Simulation summary

rock salt scandium(III) nitride by r2SCAN → ΔEf -2.20 eV per atom; vs experiment: formation enthalpy -284.5 kJ/mol (single crystal, 298 K)
stishovite (silicon(IV) oxide) in No. 136, (001) surface plane, 6.7 Å film by PBEsol+D3 → ionization potential (IP) 6.70 eV; vs experiment: SiO2 (amorphous): ionisation energy 9.4 eV